With PBEsol (partly with r2SCAN force constants) + T-matrix, we obtain for the O vacancy in monoclinic O2Zr (threefold O site, neutral) (remark: not checked against measurements; the change in the bonds probably reaches beyond the atoms calculated; the host's anharmonic force constants fit less well than usual; a lower structure may have been missed; this charge state may not be the stable one) a lowest phonon scattering resonance frequency (sharp or broad) from phase-shift analysis of 3.2 THz.

With r2SCAN + T-matrix, we obtain for Ga_Si in diamond cubic Si (space group Fd-3m) (charge state -1) (remark: not checked against measurements) a lowest phonon scattering resonance frequency (sharp or broad) from phase-shift analysis of 3.3 THz.

Calculations on P_i in cubic AsB (space group F-43m) (charge state +1) with r2SCAN + T-matrix (remark: not checked against measurements) yield a lowest phonon scattering resonance frequency (sharp or broad) from phase-shift analysis of 2.1 THz.

Calculations on W_Si in zinc blende CSi (+1 charge state with 1 unpaired e⁻) with HSE06 (partly with r2SCAN force constants) + T-matrix (remark: not checked against measurements; the defect's scattering is probably a little low; a charged defect's resonance can depend on the cell's size; leaves out scattering by the defect's spin or reorientation; from a small supercell, whose images affect the defect strongly; the force constants are rough) yield a lowest phonon scattering resonance frequency (sharp or broad) from phase-shift analysis of 3.4 THz.